With optB88-vdW//rev-vdW-DF2, we obtain for the reaction Ru(hfac)2(CO)2* + O* → Ru(hfac)(CO)2* + CF3C(O)2CHC(CF3)O* on Ru(0001) precovered with 5.0 O per nm² (1.59 nm² cell, hfac: hexafluoroacetylacetonate) (remark: the same calculation in rev-vdW-DF2 missed its lab check on clean surfaces' barriers; only an estimate, as no saddle converged; the clean surface's cell may differ in width; the clean surface's value is doubtful; it binds differently on the clean surface) an energy of the transition state less that on the clean surface, both relative to the gas of 2.03 eV.